With r²SCAN+rVV10, we obtain for the reaction Ru(tmm)(CO)3 → Ru(tmm)(CO)2* + CO (Ru(tmm)(CO)3 = tricarbonyl(trimethylenemethane)ruthenium) at a full inhibitor layer of ethanol (bound by EtOH + OH* → C2H5O* + H2O; 5.4 per nm²), less one molecule per cell, on non-crystalline Al2O3 with 7.2 surface OH groups per square nanometer (supercell area of 1.11 nm²) (remark: not checked against measurements; a product has no bond to the surface, and might desorb; one patch of a glass that a learned potential made; the slab has a lower form) an energy change of reaction from isolated reactants to adsorbed products of 1.83 eV and an energy of the separated products relative to the separated reactants of 1.84 eV. With PBE0-D3(BJ), we obtain for the gas-phase reaction BF3(PMe3) → BF3 + PMe3 a R(B-P_LG) in the reactant, LG = leaving group of 2.059 angstrom, a sum of Wiberg-Mayer bond orders to the leaving ligand of 0.72, a reciprocal of the compliance constant of the bond that breaks of 108 N/m, a Bader charge of the leaving ligand in the reactant of 0.26 e and an electronic bond dissociation energy without fragment relaxation of 212 kJ mol⁻¹. Calculations on the reaction Ru(tmm)(CO)3* → Ru(tmm)(CO)2* + CO* on Ru(0001) precovered with 1.9 tmm per nm² (1.59 nm² cell, tmm: trimethylenemethane) with rev-vdW-DF2 (remark: this method missed its lab check on clean surfaces' barriers) yield a reaction barrier measured from the adsorbed reactant of 0.11 eV and a transition-state energy referenced to the vapour-phase reactant of -3.09 eV. Calculations on an ordered monolayer of the thiol C12H26S (R-SH → RS* + H*, R = dodecyl, H* on a surface anion) on bare m-HfO2(001) surface with rev-vdW-DF2 (remark: this kind of calculation missed its lab check; at one density or more, includes a rearrangement of the surface) yield a coverage Γ with the lowest energy per adsorbed molecule (2.53 or 3.79) of 3.79 molecules/nm². Calculations on SiF2I* → SiF2* + I* on C49 TiSi2(021) (Si-terminated, a < c < b setting) with r²SCAN+rVV10//rev-vdW-DF2 (remark: not checked against measurements; a pose with a barely broken bond is lower) yield a reaction energy relative to isolated adsorbed species, without coadsorbate interactions of -0.82 eV. With ωB97M-V//ωB97X-D3(BJ), we obtain for gaseous MoCl(PMe3)2⁺ (cation of: chlorobis(trimethylphosphine)molybdenum) a ground-state multiplicity of 5. With r²SCAN+rVV10 on rescaled rev-vdW-DF2 geometries, we obtain for one Sn atom replacing one Si atom 0.5 Å under the Si-terminated (112) face of MoSi2 in its tetragonal form (remark: the same calculation in rev-vdW-DF2 missed its lab check on pure metals) an E_sub (Sn replacing Si, solid α-Sn and solid Si references) of 0.19 eV and an impurity segregation energy, E(this site) − E(same site type 4.4 Å deep) of -1.70 eV. With r²SCAN with a full core hole, we obtain for an O atom (neighbours Ga at 1.92 Å (which has 4 O), Zn at 1.97 Å (4 O), In at 2.13 Å (5 O), Zn at 2.25 Å (5 O); 2.48 Å from the defect) at an O vacancy (charge 0; the missing O was bonded to 3 In and 1 Ga; nearest metals Ga at 1.8 Å, In at 2.0 Å, In at 2.3 Å, In at 2.6 Å and Ga at 3.6 Å) in non-crystalline InGaZnO4 (spectral broadening 1 eV, measured ZnO peak used as the energy calibration standard) (remark: not checked against measurements; a learned potential made the glass; it may ionize in a larger cell) an O K-edge absorption cross section at the 1st of 3 peaks of 0.69 Mb, an O K-edge XAS peak cross-section (peak 2 of 3) of 1.04 Mb and an O K-edge XANES peak cross-section (peak 3 of 3) of 0.56 Mb. With r²SCAN with semicore states, we obtain for an O atom (bonded to 1 In, 1 Ga and 2 Zn at 1.88 to 2.32 Å) in amorphous indium gallium zinc oxide with an atomic ratio of In:Ga:Zn = 3:1:2 (quenched structure 4, no defects) (remark: such values missed their lab check; a learned potential made the glass) a ¹⁷O quadrupolar coupling constant C_Q of -2.48 MHz. Calculations on the reaction N-H* + SiMe2(C2H4CF3)(NMe2) → N-SiMe2(C2H4CF3)* + HNMe2 (SiMe2(C2H4CF3)(NMe2) = (dimethylamino)dimethyl(3,3,3-trifluoropropyl)silane) on a-Si3N4 with an areal density of 4.3 per nm² for NH2 and 4.3 per nm² for NH (10 Pa gas pressure, 1.16 nm² cell) with transition-state theory on r²SCAN+rVV10 (remark: this method missed its lab check on sticking probabilities; its edge-sharing tetrahedra may be unusually reactive; one patch of a glass that a learned potential made; the slab has a lower form) yield a log10 of the net rate per site in s⁻¹ at 150 °C, for this reaction in the absence of competing ones of -10.7, a log10 of the net rate per site in s⁻¹ at 250 °C, for this reaction in the absence of competing ones of -9.4, a log10 of the net rate per site in s⁻¹ at 350 °C, for this reaction in the absence of competing ones of -8.5 and a log10 of the net rate per site in s⁻¹ at 450 °C, for this reaction in the absence of competing ones of -7.8. With r²SCAN, we obtain for Sn on Ga's site with added H near the interface of amorphous SiO2 on amorphous InGaZnO4 (model 2) (3.9 Å into the amorphous InGaZnO4 from interface 1) (remark: one site in one model; not checked against measurements) a hydrogen binding energy with respect to interstitial H 5.0 Å into amorphous InGaZnO4 (positive = bound), Fermi level at the valence-band maximum of amorphous InGaZnO4 of 0.07 eV, an E_b(H) referenced to H interstitial 5.0 Å inside a-InGaZnO4, bound > 0, E_F = midgap of a-InGaZnO4 of 0.07 eV and an energy to release H to an interstitial site 5.0 Å into amorphous InGaZnO4, Fermi level at the CBM of amorphous InGaZnO4 of 0.07 eV. Calculations on the point defect H_{i} in 4H-SiC (4H polytype, charge 0, spin 1/2, about C3v symmetry, nucleus: Si with 4 C at 1.88 to 1.89 Å, 3.95 Å from the atom with the most spin, mean of 3 alike) with HSE (remark: this charge is never the stable one) yield a net spin within the atom's Voronoi cell of 0.017 electrons, a s contribution to the site's PAW-sphere spin magnetisation of 0.004 electrons, a p contribution to the site's PAW-sphere spin magnetisation of 0.009 electrons and a d-orbital spin population in the atom's PAW sphere of 0.001 electrons. Calculations on the gas-phase fragmentation of InCl2(OSiH3) into separated SiH3O⁺ (isomerized) and InCl2⁻ ions by inelastic electron scattering with r²SCAN-D4//ωB97X-D3(BJ) (remark: not checked against measurements) yield a thermochemical onset at 0 K of 6.62 eV. With LAK on r²SCAN geometries, we obtain for an O atom (neighbours Ga at 1.81 Å (which has 4 O), In at 1.98 Å (4 O); 2.3 Å from the defect) at an O vacancy (charge +1; the missing O was bonded to 2 In and 1 Ga; nearest metals Ga at 1.9 Å, In at 2.1 Å, In at 2.7 Å, Ga at 3.5 Å and Ga at 3.5 Å) in amorphous indium-gallium oxide (1:2 In:Ga) (remark: not checked against measurements; a learned potential made the glass; this form is never the stable one in HSE06) an isotropic hyperfine interaction constant of the ¹⁷O nucleus of -30.3 MHz, an oxygen-17 principal hyperfine parameter A of smallest magnitude of -21.8 MHz, a ¹⁷O hyperfine coupling A_yy (intermediate-magnitude principal value) of -22.7 MHz and a principal value of A(¹⁷O) with the largest magnitude of -46.3 MHz. With rev-vdW-DF2 on r²SCAN+rVV10 geometries, we obtain for one zirconium atom on an unsupported, defect-free monolayer of 1T-SnS2 (remark: not checked against measurements; assumes that the spin changes freely) a through-plane migration barrier across the sheet from the deepest site of 3.56 eV. Calculations on a Pca2_1 Hf0.5Zr0.5O2 (011) slab in vacuum (8 cation layers) (P along c, Hf and Zr ordered on alternate planes, F⁻ adsorption on the positive side and F-for-O substitution on the negative side, 1 of each per 37 Å²) with r²SCAN+rVV10 (remark: not checked against measurements) yield a σ_surf along the 5.25 Å cell vector (tension-positive convention) of -0.20 N/m, a surface stress σ_s perpendicular to the 5.25 Å cell vector (negative if compressive) of 3.56 N/m and an absolute in-plane shear surface stress parallel to the 5.25 Å cell edge of 0.03 N/m. Calculations on the S-loss channel forming MoOS⁻ in DEA to gaseous MoOS2 with CCSD(T)//ωB97X-D3(BJ) (remark: not checked against measurements; some of this molecule's thresholds have a large triples correction) yield a thermochemical onset at 0 K of 1.93 eV. Calculations on rock salt AlN with Be on 4.17% of the cation sites and Hf on 4.17% of the cation sites (stress-free, one quasi-random Al44Be2Hf2N48 cell) with r²SCAN+rVV10 (remark: this method missed its lab check) yield an energy relative to the wurtzite-type (B4) structure of 298.8 meV per formula unit. Calculations on gaseous Sb4⁻ (doublet, anion of: tetraantimony) with ωB97X-D3(BJ) yield a harmonic frequency 1 of 6 (lowest to highest) of 86 cm⁻¹, a harmonic frequency 2 of 6 (lowest to highest) of 154 cm⁻¹, a harmonic frequency 3 of 6 (lowest to highest) of 184 cm⁻¹, a harmonic frequency 4 of 6 (lowest to highest) of 189 cm⁻¹, a harmonic frequency 5 of 6 (lowest to highest) of 209 cm⁻¹ and a harmonic frequency 6 of 6 (lowest to highest) of 267 cm⁻¹. With PBE0-D3(BJ)//ωB97X-D3(BJ), we obtain for F⁻ formation from gaseous PFCl by electron-induced ion-pair dissociation, leaving PCl⁺ (remark: not checked against measurements) a thermochemical onset at 0 K of 10.80 eV. With HSE06-D3(BJ)//r²SCAN+rVV10, we obtain for the reaction GeH4(g) → GeH3* + H* (dissociative adsorption) at the two atoms of one dimer (bare Si and bare Si) on clean Si(001)-(2×1) (surface supercell of 2.36 nm²) (remark: r2SCAN+rVV10 missed its lab check on barriers) a forward reaction barrier from the adsorbed state of 0.33 eV, an E_TS − E(separated reactants) of -0.21 eV and a reverse activation energy of 2.20 eV. Calculations on wurtzite AlN with B on 4.17% of the cation sites and Y on 4.17% of the cation sites (stress-free, one quasi-random Al44B2Y2N48 cell, single domain) with GGA-PBEsol (remark: not checked against measurements) yield an elastic constant C11 of 356 GPa, an elastic constant C12 of 137 GPa, an elastic constant C13 of 114 GPa, an elastic constant C33 of 338 GPa and an elastic constant C44 of 104 GPa. With HSE06 on r²SCAN+rVV10 geometries, we obtain for wurtzite AlN with 8.33% Nd on the cation sublattice (zero stress, one Al44Nd4N48 SQS supercell, best unconstrained minimum-energy path found for switching 48 f.u.) (remark: 4f levels left out) a calculated bandgap energy (at the transition state) of 4.33 eV. With LC-ωPBE-D3(BJ)/SMD//B3LYP-D4, we obtain for the aqueous cleavage of the Ge-S bond of Ge(OH)3-SGeH3 (a cluster model of sulfur-passivated germanium) by H2O2 (keeping its O-O bond) (3 additional explicit H₂O, etchant at 1 mol L⁻¹, associative reaction path) (remark: this method missed its lab check) a G(product complex) − G(separated reactants) at 25 °C of 54.6 kJ mol⁻¹.